rhombohedral Zn3PoO6 (#146) by AFQMC on cohesion (with the RPA's size correction) → auxiliary-field QMC cohesive energy E_coh 3.53 eV per atom, correlation fraction of the cohesive energy (E_coh^corr/E_coh) 57 %
orthorhombic Ir2MoO7 (#36) by r²SCAN+rVV10 → calculated density 8.83 g/cm3, decomposition energy (negative if stable) 94 meV atom⁻¹, cohesive energy 5.45 eV per atom, electronic density of states at the Fermi level N(EF) 0.30 per eV per atom
MnFe2IrO6 (P-1) by r²SCAN+U (remark: the magnetic order is undecided) → largest local moment 4.02 μ_B, volume magnetization μ0M 0.00 T, magnetic energy difference ΔE = E_other − EFM (lowest-energy other order) -75 meV per magnetic atom
Ag2CdAt4 (I-42m) by hybrid DFT (HSE06) → calculated direct band gap 1.79 eV, calculated E_gap with SO coupling 0.88 eV